r²SCAN run on tetragonal Mg2ZnO3 (I4/mmm, No. 139) finished: calculated direct band gap = 4.201 eV
PBE0 run on HfPtSi (F-43m), +1% uniaxial strain along [001] finished: calculated direct band gap = 3.650 eV
HSE run on trigonal Ga5Al3P5As3 (P3m1, No. 156) finished: calculated direct band gap = 1.920 eV
HSE run on orthorhombic La4O4TeS (Cmmm, No. 65), +1.6% biaxial strain in the (100) plane finished: calculated direct band gap = 3.324 eV